Simulation summary

formula, space group, method, result
Rh2FeSi, Cmcm, r2SCAN, absorption of a small sphere in water (400 to 700 nm) 13 μm²/μm³; absorption of a small sphere in water (700 to 1350 nm) 4.9 μm²/μm³
ErCu4Al8, I4/mmm, r2SCAN, bulk modulus 115 GPa